Ag3AsS4 (Pmn21), Nb substituting for Ag (site 2 of 2), 1 in 12 / GGA-PBEsol / ΔE_sub -1.71 eV
ilmenite MgTiO3, (10-11) face, 12.5 Å film / r²SCAN / γ_surf 1.52 J m-2
In2AlN2As (Imm2), neutral Al vacancy, 30-atom cell / r2SCAN+SOC / density of states N(E) averaged over approximately EF ± 0.4 eV 0.100 states/eV per atom
KLiCu2Br4 (No. 23), (001) face, 8.3 Å film / HSE12s / theoretical smallest valence-to-conduction band gap at the same k-point 4.088 eV